DFT results

1. intermetallic Ra2CaBi2 (Cc, No. 9), Rb at the Ra position (Rb_Ra) (5-fold site), substitution level 1/12: HSE (remark: doubtful: it includes the strain energy of another functional's geometry) substitutional energy 1.94 eV
2. Ti4GaAlN2 (titanium gallium aluminum nitride) (P-6m2, No. 187): r²SCAN formation enthalpy -1.32 eV atom⁻¹
3. LuSeO3F (P21/m), (010) surface, 13.8 Å film: r2SCAN+rVV10 (remark: doubtful: the cells may differ in a second way, such as a distortion that only some of them made, so their differences needn't come from the stated change) surface energy γ 0.60 J m-2
4. ZnO2 (Pa-3), (001) surface, 7.3 Å film: WC valence band maximum below the vacuum level 5.13 eV
5. KNaZnCdBiSb (Cm, No. 8): r²SCAN DOS within ~0.4 eV of EF 0.065 states/eV per atom, formation energy referenced to the P3m1 phases of KNaCd2BiSb and KNaZn2BiSb 26.50 meV per atom
6. Sc3FeC3 (Cmcm), neutral Fe vacancy, 28-atom cell, from the pure elements: r²SCAN (remark: doubtful: it includes the strain energy of another functional's geometry) defect formation energy 4.29 eV
7. HfUN2 (hafnium uranium nitride) (P4/mmm, No. 123): LDA DOS within ~0.4 eV of EF 0.866 states/eV per atom, modulus of rigidity (Hill average) 138.2 GPa, Hill-averaged Young's modulus 356.1 GPa, formation energy referenced to the Fm-3m phases of UN and HfN -16.37 meV per atom, ν (Hill average) 0.288, longitudinal acoustic velocity (polycrystalline average) 5.587 km s⁻¹
8. SrFe12O19 (P63/mmc), neutral O vacancy (site 5 of 5), 64-atom cell, from the pure elements: r2SCAN+rVV10 (remark: doubtful: it includes the strain energy of another functional's geometry) defect formation energy 3.08 eV
9. ZnAg11Nb4S16 (zinc silver niobium sulfide) (I-42m, No. 121): GGA-PBEsol largest atomic spin magnetic moment 0.226 μ_B
10. intermetallic YTaAl (100) (P4/nmm, No. 129), film thickness 6.1 Å: HSE12 DOS within ~0.2 eV of EF 0.861 states/eV per atom
11. K2Ge2F4ICl (Pm): GGA-PBEsol avg. NN distance (Cl) 2.396 Å, avg. NN distance (I) 2.936 Å
12. Hf2ZrSnS8 (C2/m): r2SCAN+rVV10 V/N 23.1 Å^3/atom
13. intermetallic Pd2Cu9Au3 (I4/mmm, No. 139): r²SCAN formation enthalpy 0.02 eV atom⁻¹
14. Ruddlesden–Popper Sr3Ti2O7, Mo at the Sr position (Mo_Sr) (12-fold site), with 8.33% molybdenum: HSE (remark: doubtful: two programs disagree under PBEsol) largest atomic spin magnetic moment 2.795 μ_B
15. W3GeSi5 (110) (I4mm, No. 107), film thickness 4.6 Å: GGA-PBEsol theoretical band-gap energy 0.00 eV
16. MgV4GaC2 (P-6m2), neutral Ga-on-Mg antisite, 32-atom cell, from the pure elements: r2SCAN+SOC defect formation energy -1.24 eV
17. intermetallic Cu2Ni3Sn2 (010) (Cm, No. 8), film thickness 9.7 Å: LDA theoretical band-gap energy 0.00 eV
18. Sc2Se2Te (Immm): HSEsol theoretical minimum direct band gap 2.069 eV, mh* (harmonic average over directions) 0.247 m_0
19. Ti3Sn (I4/mmm): r2SCAN-L DOS within ~0.2 eV of EF 1.130 states/eV per atom, average vF 2.246 10⁵ m/s
20. SrTiO3 (strontium titanium oxide) (R-3c, No. 167), La at the Sr position (La_Sr), substitution level 1/8: r²SCAN (remark: doubtful) substitutional energy -1.11 eV
21. YSi2 (yttrium silicide) (P6/mmm, No. 191), (10-11) surface, film thickness 13.1 Å: GGA-PBEsol workfunction 4.09 eV [measured: YSi2 (phase not stated): work function = 3 eV]
22. Sc3O (P6322): SevenNet-0 (machine-learned potential) lowest zone-center optical phonon frequency (negative if imaginary) -235.6 cm-1
23. YScAu2Ge2 (P3m1): r²SCAN cell parameter a 4.374 Å, unit-cell edge length c 7.157 Å, density 9.425 g/cm^3, mean nearest-neighbour distance 2.704 Å, shortest interatomic distance 2.587 Å
24. NiB4 (nickel boride) (R-3m, No. 166), (11-20) surface, film thickness 8.7 Å: r²SCAN surface energy γ 2.36 J m-2